AsSeCl (P3m1) was studied in r2SCAN+D4, where its enthalpy of formation equals -0.43 eV/atom.